[r2SCAN meta-GGA] silicon substituted for carbon near the interface of SiO2 with the (1-100) face of 4H-SiC, site coordinated to 4 Si in the 4H-SiC layer, at a distance of 1.0 Å from interface 2 (remark: one site in one model; shallow levels aren't counted): stable charge with the Fermi level at the VBM of 4H-SiC = 1 e, stable charge with the Fermi level at the CBM of 4H-SiC = 0.00 e